Computed values

compound; space group; system; method; remark; change of the net moment by a vacancy [μB]
Dy₂Au₃Ga₅; Cmc2₁; neutral Ga vacancy; DFT-r2SCAN; 4f moments left out; 0.00